fluorinated ZnO(10-10) (wurtzite) with F at 11.9 per nm², surface Zn atom (bonded to 2 F and O, and to 2 F of the adsorbate; 2.6 Å below the adsorbate-free surface's top heavy atom) beside reacted MoF6 (split into F5MoO (with O from the slab, on Zn) and F (on Zn)), coverage = 0.75/nm2; r2SCAN+rVV10 (remark: the surface is metastable, as it has a lower form; other products may be lower); smallest bonded Zn–F distance: 1.94 Å; longest Zn–F bond length: 1.96 Å; zinc–oxygen bond length: 1.98 Å; shortest Zn–F bond length to the adsorbate: 1.95 Å; largest Zn(surface)–F(adsorbate) bond distance: 2.13 Å